The reaction B(C2H5)3(g) + H* → B(C2H5)2* + C2H6(g) (exchange with a surface group; the molecule's C atom bonds to the surface group's H atom, and the rest of the molecule stays on the surface) at a surface Al atom on AlN (0001) surface, H-covered (H on three top atoms in four, 1.00 nm² cell) was studied in transition-state theory on HSE06-D3(BJ)//r²SCAN+rVV10 (remark: not checked against measurements), where its log10 k for the surface reaction of the adsorbed reactant (k in s⁻¹, 1100 °C) equals 7.8, its log10 k for the surface reaction of the adsorbed reactant (k in s⁻¹, 1350 °C) equals 8.5 and its log10 k for the surface reaction of the adsorbed reactant (k in s⁻¹, 1600 °C) equals 9.1. Within RPBE, Th diffusion along the coincidence interface of Ir(111) with Si-terminated 3C-SiC(111) (matched at 4:3 surface cells, rotated by 30°, SiC strained by 1.9% and 1.9%) (remark: the same calculation in r2SCAN missed its lab check; an idealized interface) is found to have a Q = E_f + E_m along [1̄01] (E_f = 0 if no defect must form) of 3.51 eV, a Q = E_f + E_m along [12̄1] (E_f = 0 if no defect must form) of 3.51 eV, an activation energy in the easiest direction minus the bulk value of 0.65 eV and a Q_gb − Q_v + E_seg (minimum over directions, E_seg < 0 for segregation) of -1.00 eV. the gas-phase oxidative addition Cu(acac) + H2O → CuH(acac)(OH) (acac: acetylacetonate) was studied in transition-state theory with Eckart tunneling on ωB97M-V//ωB97X-D3(BJ) (remark: this method missed its lab check on rates; in ωB97M-V at 300 °C it's limited by the product's own Gibbs energy, so only an upper bound; a species has a lower, rearranged form; may be far slower at low pressure), where its log10 of the reaction efficiency k/k_coll at 100 °C in the high-pressure limit equals -20.2, its log10 of the reaction efficiency k/k_coll at 200 °C in the high-pressure limit equals -16.8, its log10 of the reaction efficiency k/k_coll at 300 °C in the high-pressure limit equals -14.6 and its log10 of the reaction efficiency k/k_coll at 400 °C in the high-pressure limit equals -13.0. Within r²SCAN + T-matrix and Boltzmann transport, the Be_Ga defect in β-gallia in C2/m (tetrahedral Ga site, charge +1, no free-carrier scattering, averaged over directions) (remark: this method missed its lab check on dopants that give free carriers; the defect's scattering is probably a little low) is found to have a defect density threshold for 10% suppression of κ_ph at room temperature of 2.8e+19 cm⁻³ and a defect density threshold for 50% suppression of κ_ph at room temperature of 4.4e+20 cm⁻³. C on O's site next to Ca on Hf's site in monoclinic HfO2 in P21/c (charge -1, spin 1/2, on the O site with 3 Hf at a mean 2.08 Å, about C1 symmetry, nucleus: O with 3 Hf at 2.04 to 2.14 Å, 2.72 Å from the atom with the most spin) was studied in PBEsol on HSE06 geometries (remark: the sign means little, as η is near 1), where its ¹⁷O nuclear quadrupole coupling e²Qq/h equals -0.55 MHz. The reaction Se-Se + HBr → Se-Br + H-Se of one molecule with one Se-Se bond in amorphous-phase GeSe₂ (at one 2.34 Å bond picked as typical, with the attacked Se bonded to 1 Se and 1 Ge, and the leaving Se to 1 Se and 1 Ge at an angle of 102° to the bond, with the molecule beside it, before it reacts) was studied in r²SCAN+rVV10 (remark: a learned potential made the glass), where its Se–Se distance between the attacked center and the leaving atom equals 2.34 angstrom, its Se···Br separation of the attacked centre and the guest molecule's Br equals 4.98 angstrom, its d(Br_molecule–H_transferred) equals 1.48 angstrom and its distance between the leaving Se and the transferred H equals 4.98 angstrom. Within r²SCAN+rVV10, the etch step (*Ge)2GeBr2 → the surface without it + GeBr2(g) (GeBr2 leaving; once the site has reacted with 1 Br2) on dimerized Ge(100)-(2×1) with one terminal Ge-Br bond per dimer atom (1.28 nm² cell) (remark: includes the strain of a crowded layer; one ligand starts as a bridge to another atom; other bonds change too) is found to have a Ge-Ge distance at the transition state (a bond that the reaction breaks, shorter of two) of 2.59 Å and a Ge-Ge distance at the transition state (a bond that the reaction breaks, longer of two) of 3.24 Å. near-interface In_Al in an a-Al₂O₃/a-InGaZn₄O₇ stack (1.7 Å into the amorphous Al2O3 from interface 2, at a site bonded to 5 O) was studied in HISS (remark: one site in one model; shallow levels aren't counted), where its stable charge state q for any E_F in the a-InGaZn₄O₇ gap equals 0.00 e. Within r²SCAN with semicore states, the 6 Ga atoms in In-Ga-Zn oxide (amorphous, 5:1:6 metal atomic ratio) (defect-free, quenched sample 6) (remark: such values missed their lab check; a learned potential made the glass) is found to have a mean absolute C_Q(⁷¹Ga) (all sites) of 18.3 MHz and a mean absolute ⁷¹Ga quadrupolar coupling constant C_Q over the 5 sites coordinated by 4 O atoms of 18.4 MHz. the aqueous cleavage of the Si-H bond of SiH-H on an edge of a ten-atom cage cut from silicon and capped with H, as on a (100) face (a cluster model of silicon) by OH⁻ with N(CH3)4⁺ (3 further explicit waters, etchant at 1 mol/L, its parts already together, associative path) was studied in ωB97M-V/SMD//B3LYP-D4 (remark: this method missed its lab check; in ωB97M-V/SMD it lies below a neighboring minimum, so is no barrier from that side), where its ΔG‡ for H transfer via TS3 measured from the separated reactants at 25 °C equals 41.9 kJ mol⁻¹. Within HSE06, the Taᵢ defect in β-trisilicon tetranitride (net spin 0 μB at charge -1 and 1 μB at charge -2, in a metastable form at charge -1) (remark: one charge is never the lowest (negative U); a lower electronic state was found; the same atoms are lower as another defect) is found to have a ΔQ (-1/-2) of 1.18 amu^½ Å and a largest single-atom relaxation between charge states -1 and -2 of 0.07 angstrom. Within PBEsol, the band of the Hf-O stretch of O bonded to C and Hf (mixed with the skeletal bend at O bonded to C and Hf; one mode per cell) at the reacting site after the step O-HfCl3* + glycol → O-HfCl2(OCH2CH2OH)* + HCl (earlier: HfCl4 binds at O-H and loses Cl as HCl) on OH-terminated α-cristobalite SiO₂(101) with 4.9 single Si-OH groups per nm² (1.6 nm² cell) (remark: such values missed their lab check in r2SCAN+rVV10; another conformer than in r2SCAN+rVV10; the product may have lower forms) is found to have a band position (harmonic approximation) of 529 cm-1. Within PBEsol ΔSCF on r²SCAN+rVV10 geometries, a C atom (bonded to O and Ru; one of 2 alike) of intact adsorbed RuCpEt(CO)2 on hydroxylated m-ZrO₂(1̄11) slab with 4.5 bridge-bonded OH per nm² of surface (coverage 0.75 per nm²) (remark: not checked against measurements) is found to have a core-level C 1s binding-energy shift (relative to C bonded to O and Ru in gaseous RuCpEt(CO)2) of -0.34 eV. Within r²SCAN with semicore states, an In atom (bonded to 6 O at 2.14 to 2.32 Å) in In₂O₃ with an amorphous structure (defect-free, quenched sample 5) (remark: such values missed their lab check, which had only other elements; a learned potential made the glass) is found to have a quadrupole coupling constant C_Q of ¹¹⁵In of 66 MHz. The reaction Hf* + 4 F* + 2 C2H6(g) → Hf vacancy + HfF2(C2H5)2(g) + 2 HF(g) at a top Hf atom (originally bonded to 6 F) on (1̄11) facet of HfF₄ (1.78 nm² cell) was studied in ωB97M-V//r²SCAN+rVV10 (remark: r2SCAN+rVV10 missed its lab check on which materials etch), where its overall reaction energy, normalized per atom removed equals 7.69 eV. an O vacancy with 2 N in place of 2 O beside it near the interface of orthorhombic Hf0.5Zr0.5O2(100) on amorphous Al2O3 (0.0 Å into the amorphous Al2O3 from interface 1) was studied in r²SCAN (remark: one site in one model; a lower structure may be missing; involves a charge at which two N have bonded as N2 or its anion; includes a wider rearrangement of the stack; not checked against measurements), where its passivation reaction energy (negative if exothermic) exchanging atoms with N2 molecules and O2 molecules (Fermi level at mid-gap of orthorhombic Hf0.5Zr0.5O2) equals 8.13 eV. An ordered monolayer of the phosphonic acid C7H9O3P (R-PO(OH)2 → RPO3H* + ½ H2, R = benzyl) on pristine (111) facet of Au (3.43 molecules per nm², 1 per cell) was studied in rev-vdW-DF2 (remark: this kind of calculation missed its lab check; such changes were mostly too negative; without the herringbone reconstruction), where its Φ_coated − Φ_uncoated equals -0.81 eV. An H atom (of a hydroxyl; nearest O at 1.006 and 1.62 Å; its O has Zn at 2.00 Å (which has 4 O), Zn at 2.01 Å (4 O), In at 2.24 Å (3 O)) at interstitial H (charge -1; as a hydroxyl; nearest metals Zn at 2.3 Å, Zn at 2.4 Å, Zn at 2.4 Å, In at 2.7 Å and Zn at 2.8 Å) in non-crystalline In-Zn oxide of metal composition In:Zn = 1:3 was studied in r²SCAN (remark: such values missed their lab check, which had only other elements; a learned potential made the glass; it may ionize in a larger cell; metals trap two of the electrons, and in HSE06 such forms are almost never as stable as charge +1; includes a lasting rearrangement of the glass), where its ²H QCC (C_Q) equals 0.176 MHz and its asymmetry η_Q of the quadrupole coupling tensor equals 0.04. The La_C defect in cubic diamond (carbon) (neutral, 1 unpaired electron) was studied in r²SCAN (remark: rough, as its electronic state depends on the k-points; the force constants are rough), where its bond-stretching force constant k between La and its nearest C neighbor equals 23.6 eV/Å² and its La–C stretching force constant for the 2nd to 4th nearest C atoms equals 22.1 eV/Å². Within RPBE on rescaled r²SCAN geometries, a suspended (100)-oriented film, 1.35 nm in thickness, of cubic HfN (hafnium mononitride) in Fm3̄m (6 atomic layers, 300 K, current along [011]) (remark: not checked against measurements) is found to have a Sharvin conductance per unit width of 15.7 G₀/nm, a specific ballistic conductance G_b/A of 0.889 ×10¹⁵ S/m², a specific ballistic conductance (G/A) divided by its bulk value of 0.786 and a σ/σ_bulk (same constant τ) of 0.727. Within r²SCAN, an O atom (bonded to 3 Ga; 3.72 Å from the defect) at an O vacancy holding one H (charge +1; as H on metal; the missing O was bonded to 2 Ga and 2 Zn; nearest metals Ga at 1.7 Å, Ga at 2.2 Å, Zn at 2.5 Å, Zn at 2.5 Å and Zn at 2.9 Å) in non-crystalline Ga-Zn oxide of metal composition Ga:Zn = 2:1 (remark: such values missed their lab check; a learned potential made the glass) is found to have a ¹⁷O quadrupole coupling C_Q (eQV_zz/h) of 5.53 MHz and an asymmetry η_Q of the quadrupole coupling tensor of 0.21. A Zn atom (bonded to 4 O; 3.46 Å from the defect) at an O vacancy holding one H (charge +1; as H on metal; the missing O was bonded to 1 In and 2 Zn; nearest metals Zn at 1.7 Å, Zn at 1.7 Å, Zn at 2.8 Å, In at 3.0 Å and In at 3.3 Å) in In-Ga-Zn oxide (amorphous, 1:1:4 metal atomic ratio) was studied in r²SCAN (remark: such values missed their lab check; a learned potential made the glass; includes a lasting rearrangement of the glass; the sign means little, as η is near 1), where its QCC C_Q for Zn-67 equals -11.9 MHz and its asymmetry η_Q of the quadrupole coupling tensor equals 0.94. Within rev-vdW-DF2, the reaction Ni(Me-amd)2(g) + 4 Zn(C2H5)2(g) → Ni(s) + 4 Zn(g) + 10 C2H4(g) + 4 HCN(g) + 7 H2(g) (Me-amd: N,N'-dimethylacetamidinate) (remark: this method missed its lab check, putting depositions too far uphill) is found to have an electronic energy change of the reaction, ΔE of 15.38 eV, a free energy change of the reaction at 200 °C, 1 bar of each gas of 0.54 eV, a free energy change of the reaction at 300 °C, 1 bar of each gas of -2.09 eV and a free energy change of the reaction at 400 °C, 1 bar of each gas of -4.72 eV. An O atom (bonded to 2 Ga and 1 Zn; 2.48 Å from the defect) at interstitial H (charge -1; as H on metal; nearest metals Zn at 1.6 Å, Ga at 1.9 Å, Ga at 2.7 Å, Zn at 2.7 Å and Zn at 3.6 Å) in In-Ga-Zn oxide (amorphous, 1:3:2 metal atomic ratio) was studied in r²SCAN (remark: such values missed their lab check; a learned potential made the glass; usually not the lowest form at this charge), where its ¹⁷O quadrupole coupling C_Q (eQV_zz/h) equals 4.03 MHz and its asymmetry η_Q of the quadrupole coupling tensor equals 0.38.